Simulation summary

GaP, Mg at the Ga position next to a vacancy on the P sublattice (MgGa–VP), charge -3, spin 1/2, about Cs symmetry, nucleus: P with 4 Ga at 2.33 to 2.43 Å, 2.43 Å from the atom with the most spin, mean of 2 alike
functional: PBEsol on HSE06 geometries
remark: the isotropic part lacks core polarization; in a test radical the isotropic part was over 25% off the all-electron value
isotropic ³¹P hyperfine coupling a: 62.4 MHz
axial ³¹P hyperfine coupling b (A∥ = a + 2b): 7.16 MHz